PbCl$_{2}$, two-dimensional structure; PBEsol; IP: 7.21 eV